DFT results

Q: What does r2SCAN+rVV10 give for the (100) surface of AuAg2Sn [I-4m2] (8.6 Å film)?
A: The density of states within about 0.2 eV of the Fermi energy is 0.348 states/eV per atom.

Q: What does HSE give for a gold atom occupying a zinc lattice site (Au<sub>Zn</sub>) (next to 8 Y and 6 Zn) in Y<sub>6</sub>RhZn<sub>5</sub> [C2/m] (substituted fraction x = 1/15)?
A: The substitutional energy is -0.95 eV.

Task: estimate the GGA-PBEsol result for TlCrOsO<sub>6</sub> [P312].
Answer: theoretical bandgap 0.00 eV

Task: estimate the GGA-PBEsol result for a (11-20) slab of HfTaVC<sub>2</sub> [R3m] (6.2 Å thick).
Answer: surface energy 3.36 J m⁻²

Task: estimate the vdW-DF-cx result for a (010) slab of NiWO<sub>4</sub> [P2<sub>1</sub>/c] (9.3 Å thick).
Answer: net magnetization 0.33 μB/atom

Task: estimate the GGA-PBEsol result for the (100) surface of Sb5Se5S2 [C2/m] (13.1 Å film).
Answer: theoretical bandgap 0.00 eV

Q: What does GGA-PBEsol give for Rh<sub>9</sub>BiP<sub>5</sub> [P1] (middle pair)?
A: The density of states within about 0.4 eV of the Fermi energy is 0.376 states/eV per atom and the pair binding energy (negative = bound) is 0.648 eV.

Q: What does PET-OMAD-S (machine-learned potential) give for a neutral Au-on-Zr antisite in ZrAuGaSn [Pmmm] (32-atom cell, from the pure elements)?
A: The formation enthalpy is 2.43 eV.